DFT results

AgRh4Zn5 (space group P4/mmm, No. 123); r²SCAN; nearest-neighbour Rh–Zn distance: 2.54 Å; nearest-neighbour Ag–Zn distance: 2.73 Å